DFT results

Crystal; Space group; Case; Method; Remark; Result; measured
NaLi3Se2; P-4m2; -; LDA; -; energy of formation -1.20 eV/atom; -
Zr₃V₃C₅N; No. 123; -; r²SCAN+D3(BJ); -; volume 11.0 Å³/atom; -
MgCdSe₂; No. 141; -; r²SCAN; -; energy of formation -1.04 eV/atom; -
CsZnScF6; P312; -; LDA; doubtful; hole mass (harmonic mean over directions) 5.944 m_e; -
IrAlO₄; No. 109; -; LDA; -; energy of formation -2.15 eV/atom; -
In₃GaGe₄O₁₄; No. 166; -; PBEsol; -; "transverse speed of sound in a polycrystal 3.508 km/s; elastic Debye temperature 537.5 K"; -
HgSnAs₂; No. 122; -; r²SCAN+rVV10; -; energy of formation -0.03 eV/atom; -
HfNb₂N; No. 129; +2% biaxial strain in the (001) plane; PET-MAD-S 1.6 (machine-learned potential); -; lowest optical phonon at the zone centre (negative if imaginary) 66.98 cm⁻¹; -
AgLa₂; No. 123; -; PBEsol; -; "density of states within about 0.2 eV of the Fermi level 1.389 states/eV per atom; shear modulus (Hill average) 14.91 GPa; Young's modulus (Hill average) 39.51 GPa; elastic constant C11 49.10 GPa; elastic constant C12 32.06 GPa; elastic constant C13 33.26 GPa"; -
CdO; F-43m; -; revTPSS; -; energy of formation -0.92 eV/atom; CdO (cubic, Fm-3m): formation enthalpy = -258.4 kJ/mol (298 K)
Mg₂Zn₃S₄Se; No. 119; -; PBEsol; -; mean electron mass 0.19 m_e; -
Cs₂SrMg₂S₄; No. 12; -0.8% biaxial strain in the (001) plane; DD-PBE0; -; theoretical smallest direct gap 4.648 eV; -
YTi₂TaO₈; No. 119; -; GAM; -; mean electron mass 1.09 m_e; -
BaCa8As5P; P1; -; PBEsol; doubtful; mean electron mass 0.69 m_e; -
MgYIr2Ga2; P-3m1; -; PET-OMat-S (machine-learned potential); -; lowest optical phonon at the zone centre (negative if imaginary) 45.56 cm⁻¹; -
γ-P3N5; Imm2; -2% uniaxial strain along [100]; HSE06; -; theoretical smallest direct gap 4.901 eV; -